First-principles data

Compound; Space group; System; Method; Remark; Electronic DOS in a window of about ±0.4 eV centered on the Fermi energy [states/eV per atom]
Co₃Ni₂Si₁₀; No. 12; [010], [001] shear strain component = +0.75%; PBE; -; 0.207
Th₂ZnN₃; No. 71; -; LDA; -; 0.222
HfSi; No. 194; wurtzite input cell; PBEsol; -; 0.210
HfZr₂Nb₂O₁₀; No. 166; -; vdW-DF-C09; doubtful; 0.518